Computed values

Ir$_{2}$Co$_{3}$Ni (C2/m, monoclinic); SevenNet-0 (machine-learned potential); ΔH$_{f}$ 0.0 eV per atom